First-principles data

With a learned potential, we obtain for B2 ZnRh (pair: Rh Zn) a minimum ΔE_swap for one atom pair (MLIP energies and geometries, no DFT relaxation) of 1.23 eV and a MLIP energy of the most stable alternative ordering relative to the crystal (smallest cells, or any cell if clearly below the crystal, relaxed with the MLIP but not DFT) of 76 meV/atom.